Computed values

Sr$_2$H$_3$Br [P$\bar{3}$m1, No. 164] / r2SCAN meta-GGA / formation energy per atom -1.13 eV atom⁻¹
Mo(100)|CaO|MnO at +1% strain / r²SCAN / workfunction 3.13 eV / ordering energy 22.1 meV / thickness-integrated film stress -2.21 N/m / work of separation 1.93 J/m²